compound, symmetry, system, functional, remark, result
chalcopyrite CuInSe₂, -, In antisite on the Cu site, DFT-HSE06, further charges may be stable, transition level above valence band (+2/+1) 0.84 eV; transition level below conduction band (+2/+1) 0.02 eV; transition level above valence band (+1/0) 0.86 eV; transition level below conduction band (+1/0) 0.00 eV
AgCd2AlS4, I-42m, "(110) surface, ending in S over 2 Cd, from the bulk band edges", DFT-r2SCAN, -, electron affinity 4.4 eV
diamond-cubic C, -, "interstitial vanadium diffusion, 1+ charge state", DFT-HSE06, -, migration barrier (in all three dimensions) 2.99 eV
Mg2Ir5GaB2, P4/mbm, "neutral Ir vacancy, site 8j at 0.07 0.21 0.5, Ir-rich", DFT-r2SCAN, -, unrelaxed formation energy 2.22 eV; change of net moment 0.0 μB